crystal  space group  system  measured  theory  remark  result
Ga₂InAs₃  Pmm2  aluminum dopant on a gallium site (site 1 of 3), 1 in every 8 substituted  -  DFT-HSE06  -  calculated width of the largest electronic gap close to EF 0.934 eV; calculated occupied-unoccupied gap 0.934 eV
Al₇In₄GeP₁₂  P1  dopant pair: middle  -  r2SCANh  -  calculated width of the largest electronic gap close to EF 1.230 eV; calculated occupied-unoccupied gap 0.801 eV
NiFeCs₂C₆N₆  Fm-3m  neutral nitrogen-site vacancy, 32 atoms per supercell  -  DFT-r2SCAN  -  calculated width of the largest electronic gap close to EF 1.929 eV; calculated occupied-unoccupied gap 0.000 eV
GaAlTeSe  P3m1  neutral Te-on-Se antisite (site 1 of 4), 48-atom cell  -  HSE06+D3(BJ)  -  calculated width of the largest electronic gap close to EF 1.135 eV; calculated occupied-unoccupied gap 1.135 eV
Zn₃CdS₃Se  Amm2  tellurium dopant on a sulfur site (next to 4 Zn), 1 in every 12 substituted  -  DFT-r2SCAN  -  calculated width of the largest electronic gap close to EF 1.697 eV; calculated occupied-unoccupied gap 1.697 eV
rock salt strontium oxide  -  cerium dopant on a strontium site, 1 in every 16 substituted  undoped SrO (Fm-3m): band gap = 5.77 eV  B1WC  doubtful: the moment doesn't fit the electron count, so bands are partly filled on this k-mesh  calculated width of the largest electronic gap close to EF 2.800 eV; calculated occupied-unoccupied gap 0.000 eV; total magnetic moment per cell 1 μ_B; maximum site-projected spin moment 0.959 μ_B
Zn₅Cd₂S₆Te  R3m  -  -  PBE0  -  calculated width of the largest electronic gap close to EF 1.738 eV; calculated occupied-unoccupied gap 1.738 eV
Tl4ZrS4  C2/m  Ca substituting for Tl (4-fold site), 1 in 12  -  DFT-HSE06  doubtful: the k-mesh, or the interpolation on it, may be too coarse  calculated width of the largest electronic gap close to EF 1.641 eV; calculated occupied-unoccupied gap 0.000 eV; total magnetic moment per cell 1 μ_B; maximum site-projected spin moment 0.116 μ_B
Cd₄Mg₂Se₃Te₃  Cm  -  -  DFT-HSE06  -  calculated width of the largest electronic gap close to EF 1.496 eV; calculated occupied-unoccupied gap 1.496 eV
Cd3ZnS3Se  Cm  Cu substituting for Zn, 1 in 4  -  DFT-HSE06  -  calculated width of the largest electronic gap close to EF 1.789 eV; calculated occupied-unoccupied gap 0.000 eV
Ga2AlPSb2  P1  -  -  OFR2  -  calculated width of the largest electronic gap close to EF 0.380 eV; calculated occupied-unoccupied gap 0.380 eV
Al₂Ga₄N₃P₃  P2  -  -  DFT-HSE06  -  calculated width of the largest electronic gap close to EF 0.352 eV; calculated occupied-unoccupied gap 0.352 eV